Simulation summary

bond scission in SiHI2* yielding SiI2* + H* on Si-terminated TiSi(210) (axes chosen so that b < c < a)
functional: optB88-vdW//rev-vdW-DF2
remark: the same calculation in rev-vdW-DF2 missed its lab check; a bond is so stretched that an adsorbate may be little more than its pieces; the barrier may be far too high, as the path may not begin at the reactant's lowest pose
transition-state energy relative to the adsorbed reactant: 0.68 eV